| Crystal | Symmetry | System | Functional | Remark | Result |
|---|---|---|---|---|---|
| aqueous Si(SiH3)2(OH)-GeH3 + HF2⁻ reaction (Si–Ge cleavage, SiGe cluster model) | - | 3 additional explicit water molecules, 1 M etchant, associative mechanism | PBE0-D3(BJ)/SMD//B3LYP-D4 | this method missed its lab check; no saddle was found, so a constrained structure stands in for it | Gibbs energy of the second transition state relative to the separated reactants (Si-Ge breaks, 25 °C) 72.2 kJ/mol |
| alpha-tin monoxide | P4/nmm, No. 129 | Na_Sn defect | r²SCAN+rVV10 with HSE06 band edges | this method missed its lab check | highest stable charge 0.00 e; lowest stable charge -1 e |
| tantalum nitride | Fm-3m, No. 225 | under uniaxial tension along [100], all other stress components relaxed | RPBE | in r2SCAN the structure is unstable, or nearly so, even before it's strained | true tensile stress (at 1% tensile strain) 5.97 GPa; true tensile stress (at 2.5% tensile strain) 12.7 GPa; true tensile stress (at 5% tensile strain) 18.8 GPa; true tensile stress (at 7.5% tensile strain) 21.1 GPa; true tensile stress (at 10% tensile strain) 22.2 GPa; true tensile stress (at 11.3% tensile strain) 22.5 GPa |
| P-4m2 phase of Si3Ge with arsenic substituted for 3.12% of its germanium atoms (3.8×10²⁰ dopants per cm³) | - | ordered alloy phase, periodic dopants in the neutral charge state, undoped r2SCAN lattice vectors, spin-orbit effects omitted | LAK on r²SCAN geometries | not checked against measurements | energy of the conduction valley at 0.33 of the way from Γ to Z relative to the band edge (undoped host) 0.156 eV; change on doping in the energy of the conduction valley at 0.33 of the way from Γ to Z relative to the band edge 0.055 eV |
| gas-phase dissociative electron attachment e⁻ + SnCl2(NMe3) → SnCl(NMe3)⁻ (as loosely held pieces) + Cl | - | - | PBE0-D3(BJ)//ωB97X-D3(BJ) | not checked against measurements | thermochemical threshold energy at 0 K 3.46 eV |
| gas-phase reaction InMe3(PMe3) → InMe3 + PMe3 | - | - | a collision-limit estimate on PBE0-D3(BJ) | not checked against measurements | log10 of an upper bound on the high-pressure rate constant in s⁻¹ (200 °C) 9.8; log10 of an upper bound on the high-pressure rate constant in s⁻¹ (300 °C) 11.3; log10 of an upper bound on the high-pressure rate constant in s⁻¹ (400 °C) 12.3 |
| HZO | Pc, No. 7 | V_O defect, polar orthorhombic phase, Hf and Zr in alternate (001) planes, charge 0, on the O site with 2 Hf at 2.12 to 2.24 Å and 2 Zr at 2.15 to 2.26 Å, atom: Zr with 6 O at 2.05 to 2.24 Å, 2.1 Å from the defect | r2SCAN meta-GGA | the vacancy's electrons may be shared out unevenly | Bader charge of Zr (ground state) 2.07 e; change in the Bader charge of Zr (from the perfect crystal) -0.60 e |
| ZnO:Zr (P6₃mc) with [Zr] = 8.8×10²⁰ cm⁻³ (2.08% of Zn sites) | - | neutral dopants arranged periodically, fixed undoped r2SCAN cell, without spin-orbit interaction | HSE06 on r²SCAN geometries | this method missed its lab check | Fermi level above the valence band edge 3.812 eV; rise of the absorption edge 1.487 eV; optical effective mass of the electrons 0.486 m_e; unscreened plasma energy 2.24 eV |
| one extra H2O molecule (intact or dissociated into two OH groups) in amorphous In-Ga-Zn-O (In:Ga:Zn = 1:1:2) | - | mean over sites beside voids, Fermi level at the conduction band minimum, against water vapour | HSE06 hybrid DFT | a learned potential made the glass; not checked against measurements, and a related check on crystals missed; without dispersion | formation energy (charge 0, as two hydroxyls) -1.02 eV; formation energy (charge 0, as a whole molecule) -0.45 eV |
| IGZO | P2/m, No. 10 | W_In-V_In, cation-ordered supercell, global-minimum configuration found per charge state | r2SCAN meta-GGA | not checked against measurements | relaxation volume (charge +1, Fermi level at the valence band top) -0.5 Å³; relaxation volume (charge +1, Fermi level at the conduction band bottom) 2.7 Å³ |
| hydroxylated α-Al2O3(0001), with 15.3 bridging OH per nm² | - | adsorbed product of the step O-H* + Si(nPr)Cl3 → O-Si(nPr)Cl2* + HCl, coverage 0.73 per nm² | r²SCAN on r²SCAN+rVV10 geometries | the product may have lower forms | shift of the vacuum level by the adsorbate (relative to the adsorbate-free surface) 0.70 eV |
| the reaction CHNH* → CH* + NH* on Si-terminated Mo5Si3(110) | - | - | r²SCAN+rVV10//rev-vdW-DF2 | not checked against measurements | reaction energy (each species adsorbed separately) -0.94 eV |
| single Ne atom on a freestanding h-BN monolayer with one N vacancy | - | permeation TS, relaxed defect asymmetric about the sheet plane, one side designated upper | r²SCAN+rVV10 | - | height above the sheet's mid-plane -0.19 Å; lateral distance from the defect's centre 0.74 Å; Bader charge of Ne -0.08 e; shortest distance from the guest Ne to the sheet's B 1.74 Å; widening of the opening (mean in-plane move of the nearest atoms away from the guest) 0.27 Å; largest displacement of an atom of the sheet 1.34 Å |
| Al self-diffusion along the Σ13 (510)[001] symmetric tilt grain boundary in fcc Al | - | - | DFT (PBEsol) | the same calculation in r2SCAN missed its lab check | activation energy including any defect formation (along [001]) 0.17 eV; activation energy including any defect formation (along [1-50]) 1.00 eV; activation energy in the easiest direction minus the bulk's -1.22 eV |
| CH3CH(CH3)O group transfer from adsorbed Al(CH3CH(CH3)O)(CH3) to the Al-terminated Al3Ti(110) surface leaving adsorbed Al(CH3) | - | - | optB88-vdW//rev-vdW-DF2 | this method puts whole depositions too far uphill | reaction energy (each species adsorbed separately) 0.41 eV |
| gaseous IrF3(OH)⁻ | - | triplet, anion of: trifluoro(hydroxo)iridium | r²SCAN-D4//ωB97X-D3(BJ) | the singlet is spin-contaminated, so the true gap is probably about twice this | electronic energy of the singlet relative to the triplet 0.31 eV |
| MoPt2 | Immm, No. 71 | r²SCAN geometry, a < b < c setting | LAK | the lattice has imaginary phonons at 295 K in one or more functionals | ballistic conductance per area (across the (111) plane) 1.06 ×10¹⁵ S/m² |
| Ti at the symmetric Σ17 [001] tilt grain boundary with (530) boundary plane in bcc Mo | - | 0.87 nm² per solute atom | DFT (PBEsol) | only its sign in r2SCAN was checked against measurements | Rice-Wang change in the work of separation per solute atom (negative if embrittling) (solute at its most stable site on either fracture surface) -0.41 eV |
| trigonal tellurium | - | P_Te defect, growth conditions chosen to minimise the dopant's formation energy, chemical potentials of 0 eV (P) and 0 eV (Te) referenced to the elements | r²SCAN+rVV10 with HSE06 band edges | an unsure finite-size correction; not checked against measurements | formation energy with Fermi level at valence band top (charge -1) 1.09 eV; formation energy with Fermi level in mid gap 0.79 eV |
| third transition state in the aqueous cleavage of the Si-N bond of Si(NH2)2(OH)-NH2 (a cluster model of silicon nitride) by acid hydrolysis with H3O⁺ | - | 3 further explicit waters, etchant at 1 mol/L, associative path; at this point: Si-N breaks | ωB97M-V/SMD//B3LYP-D4 | - | Si-N Wiberg bond order (bond to the leaving group) 0.08; intrinsic atomic orbital charge on the central Si 1.87 e; intrinsic atomic orbital charge on the leaving N -0.86 e |
| fragmentation of adsorbed Mo(PF3)2 into Mo(PF3) and PF3 adspecies on Si-terminated Mo3Si(110) | - | - | optB88-vdW//rev-vdW-DF2 | the same calculation in rev-vdW-DF2 missed its lab check | activation barrier from the adsorbed reactant 1.08 eV |
| gaseous SiH3(NMe2) | - | name: (dimethylamino)silane | ωB97X-D3(BJ) | - | zero-point energy 2.941 eV |
| I substituting for one Si atom at a depth of 0.5 Å in Si-terminated tetragonal MoSi2(112) | - | structural relaxation displaces iodine from the site | RPBE on rescaled rev-vdW-DF2 geometries | the same calculation in rev-vdW-DF2 missed its lab check on pure metals | substitution energy (I taken from gaseous HI minus ½ H2, Si returned to solid Si) -0.13 eV; segregation energy (from the like site 4.4 Å deep, negative if this site is favored) -4.51 eV |
| an extra Mo atom in amorphous SiO2 | - | charge 0, mean over cells' lowest sites | r2SCAN meta-GGA | this method missed its lab check; a learned potential made the glass | distance from Mo to its nearest atom 1.97 Å |
| Ir(111) with one Ir atom 2.2 Å below the surface replaced by In | - | - | RPBE on rescaled rev-vdW-DF2 geometries | the same calculation in rev-vdW-DF2 missed its lab check on pure metals | substitution energy (In taken from gaseous InH3 minus 3/2 H2, Ir returned to solid Ir) -1.11 eV; segregation energy (from the like site 4.4 Å deep, negative if this site is favored) -0.29 eV |
| amorphous Ga-Zn mixed oxide with a molar Ga-to-Zn ratio of 2:1 | - | O atom (bonded to 3 Ga; 2.74 Å from the defect) at an O vacancy (charge 0; the missing O was bonded to 2 Ga and 1 Zn; nearest metals Ga at 1.5 Å, Ga at 1.7 Å, Zn at 2.2 Å, Ga at 3.2 Å and Ga at 3.3 Å) | r2SCAN meta-GGA | such values missed their lab check; a learned potential made the glass | quadrupole coupling C_Q of ¹⁷O 5.50 MHz; field-gradient asymmetry η 0.15 |
| wurtzite zinc oxide | - | F_O-N_O, charge 0, Cs symmetry, local vibrational mode: the 4th highest of 4, mostly of atoms other than the defect's N and F, in a phonon gap | r2SCAN meta-GGA | - | share of the mode's kinetic energy (on a Zn 1.88 Å from the defect's N) 0.21; share of the mode's kinetic energy (on a Zn 1.91 Å from the defect's N, the higher in share of 2 such) 0.20; share of the mode's kinetic energy (on a Zn 1.91 Å from the defect's N, the lower in share of 2 such) 0.20; share of the mode's kinetic energy (on a Zn 1.94 Å from the defect's N) 0.13; share of the mode's kinetic energy (on the defect's F) 0.05 |
| Ta4 cluster adsorbed on monolayer MoS2 | - | no reaction with the surface | HSE06+D3(BJ)//r²SCAN+rVV10 | the same calculation in r2SCAN+rVV10 missed its lab check; rests on an intact structure that is metastable against reacting with the surface | energy of the heaped or upright form less the flat-lying form -1.44 eV |
| α-gallium nitride | - | Fe_Ga-V_N, q = +1, S = 5/2, approximate Cs symmetry | HSE06 hybrid DFT | - | net spin on all the Fe atoms 4.08 electrons; net spin on all the Ga atoms 0.23 electrons; net spin on all the N atoms 0.69 electrons |
| periclase (magnesium oxide) | - | N_O-H_i, charge 0, atom: O with 6 Mg at 2.02 to 2.12 Å, 3.7 Å from the defect | HSE06 ΔSCF on r²SCAN geometries | such values missed their lab check | core-level O 1s binding-energy shift (relative to the perfect crystal) 0.10 eV |
| In-Ga-Zn oxide (amorphous, 4:2:3 metal atomic ratio) | - | Zn atom (bonded to 4 O; 2.55 Å from the defect) at an O vacancy holding two H (charge 0; as two H on metals; the missing O was bonded to 3 In and 1 Zn; nearest metals Zn at 2.1 Å, In at 2.2 Å, In at 2.3 Å, In at 2.5 Å and Zn at 3.1 Å) | LAK on r²SCAN geometries | such values missed their lab check; a learned potential made the glass | quadrupole coupling C_Q of ⁶⁷Zn 13.8 MHz |
| gas-phase reaction PMe → P + Me | - | - | a collision-limit estimate on r²SCAN-D4//PBE0-D3(BJ) | not checked against measurements | log10 of an upper bound on the high-pressure rate constant in s⁻¹ (200 °C) -13.2; log10 of an upper bound on the high-pressure rate constant in s⁻¹ (300 °C) -8.1; log10 of an upper bound on the high-pressure rate constant in s⁻¹ (400 °C) -4.5 |